Calculated properties

Calculations on C28H22CuN4O6 [P-1] with r2SCAN+rVV10 yield a me* of 33.00 m_e.
With r2SCAN+rVV10, we obtain for Sr11InP9 [Iba2] a me* of 1.80 m_e.
Calculations on CsUH2Cl8 [P-1] with r2SCAN+rVV10 yield a me* of 13.00 m_e.
With r2SCAN+rVV10, we obtain for BeIn2Po4 [I-4] a me* of 0.07 m_e.
With r2SCAN, we obtain for RbK2CmV2O8 [P-3m1] a me* of 2.10 m_e.
With r2SCAN, we obtain for In5S5Br [Pmn21] a me* of 0.55 m_e.
With r2SCAN, we obtain for LuBiO3 [Pnma] a me* of 0.78 m_e.
With r2SCAN, we obtain for Cs4TlF5 [I4] a me* of 1.80 m_e.
Calculations on K2MgNpSe4 [P2/m] with r2SCAN+rVV10 yield a me* of 14.00 m_e.
With r2SCAN, we obtain for RbNp3O9 [Pm] a me* of 1.90 m_e.
With r2SCAN, we obtain for Cs2Na(NH2)3 [P42/m] a me* of 0.49 m_e.
Calculations on Tl2ZrBr6 [R-3] with r2SCAN+rVV10 yield a me* of 1.90 m_e.
Calculations on RaCO3 [Pnma] with r2SCAN yield a me* of 0.85 m_e.
Calculations on Ca2AlWO6 [P21/c] with r2SCAN+U yield a me* of 2.10 m_e.
With r2SCAN, we obtain for Mg2CdO3 [Cc] a me* of 0.33 m_e.
Calculations on Na2BiInS4 [P2/m] with r2SCAN yield a me* of 0.31 m_e.